1. trigonal hafnium disulphide (space group P-3m1), lattice fixed to that of HfSe2: r2SCAN+D3(BJ) bulk modulus K 17 GPa; vs experiment: unstrained HfS2 (P-3m1): bulk modulus = 31.9 GPa
2. tetragonal CuMn2Rh5 (space group I4/mmm): PET-OMat-S (machine-learned potential) (remark: not the ground state) bulk modulus K 167 GPa
3. Zr5Se3S (space group Cm): MACE-MPA-0 (machine-learned potential) bulk modulus K 82 GPa
4. trigonal AgIr2Rh3 (space group P3m1): PET-OMat-S (machine-learned potential) bulk modulus K 221 GPa
5. tetragonal Ge3Si6Sn (space group I-4m2): GFN1-xTB (tight binding) bulk modulus K 77 GPa
6. carbon dioxide-III: MACE-MPA-0+D3(BJ) (machine-learned potential) bulk modulus K 10 GPa; vs experiment: CO2 (I, Pa-3): bulk modulus = 6.1 GPa
7. Ba3Mg2Cu2Bi4 (space group P-3m1): SevenNet-l3i5+D3(BJ) (machine-learned potential) bulk modulus K 43 GPa
8. Pd2InPb3 (space group Fmm2): HSE06 hybrid DFT bulk modulus K 74 GPa
9. monoclinic CoFe3Pd2 (space group C2/m): r2SCAN meta-GGA bulk modulus K 175 GPa
10. cubic C4H12Br4FeN (space group F-43m): SevenNet-l3i5+D3(BJ) (machine-learned potential) bulk modulus K 8 GPa
11. Cd5Hg2S7 (space group R3m): Stillinger-Weber (force field) bulk modulus K 63 GPa
12. tetragonal AgGe3Sr (space group I4mm): GGA-PBEsol bulk modulus K 67 GPa
13. tetragonal Cu2NiSn (space group P4/mmm): HSE06 hybrid DFT bulk modulus K 132 GPa
14. orthorhombic CrPZr (space group Pnma): r2SCAN meta-GGA bulk modulus K 147 GPa
15. orthorhombic Al4GeO10Zr (space group Amm2): rigid-ion Morse (force field) bulk modulus K 212 GPa
16. orthorhombic CuSi2Sr (space group Cmcm): SevenNet-0 (machine-learned potential) bulk modulus K 66 GPa